Computed values

Within hybrid DFT (HSE06), AuSiAs (R3m) is found to have a calculated energy band gap of 1.3 eV.
Pt2SbS4 (I41/a) was studied in hybrid DFT (HSE06), where its calculated energy band gap equals 0.0 eV.
Within hybrid DFT (HSE06), anorthite (CAS2) (P-1) is found to have a calculated energy band gap of 6.7 eV.
Within DFT (r2SCAN), La8RuRh5 (I-4) is found to have a calculated energy band gap of 0.0 eV.